DFT results

## tetragonal Br2Cl4STl2 (I4/mmm)
HLE16 results
relative permittivity ε_r (electronic contribution, averaged over directions): 3.622
static refractive index n(0) averaged over directions: 1.903

## cubic LiRhTlV (F-43m)
EV93 results
remark: doubtful
relative permittivity ε_r (electronic contribution, averaged over directions): 40.36
static refractive index n(0) averaged over directions: 6.353

## orthorhombic AlAsO4 (aluminum arsenate) (Cmcm)
AK13 results
relative permittivity ε_r (electronic contribution, averaged over directions): 3.002
static refractive index n(0) averaged over directions: 1.732
experiment: AlAsO4 (trigonal, P3121): refractive index = 1.596 (at 589.6 nm)

## Y2O2Te (I4/mmm), +2% biaxial strain in the (110) plane
EV93 results
relative permittivity ε_r (electronic contribution, averaged over directions): 6.928
static refractive index n(0) averaged over directions: 2.632

## monoclinic Ba2Cd2Cu2Te5 (C2/m)
DFT-PBEsol results
remark: doubtful
relative permittivity ε_r (electronic contribution, averaged over directions): 10.38
static refractive index n(0) averaged over directions: 3.222

## monoclinic Ag2As2CuFr3 (C2/m)
DFT-PBEsol results
remark: doubtful
relative permittivity ε_r (electronic contribution, averaged over directions): 7.931
static refractive index n(0) averaged over directions: 2.816

## Sc2CuAgO4 (P-6m2)
EV93 results
relative permittivity ε_r (electronic contribution, averaged over directions): 5.639
static refractive index n(0) averaged over directions: 2.375
birefringence Δn (n_e − n_o): -0.118

## alpha-lithium nitride, +2.4% biaxial strain in the (0001) plane
DFT-PBEsol results
remark: doubtful
relative permittivity ε_r (electronic contribution, averaged over directions): 5.990
static refractive index n(0) averaged over directions: 2.448
experiment: unstrained Li3N (P6/mmm): refractive index = 2.12 (at 589 nm)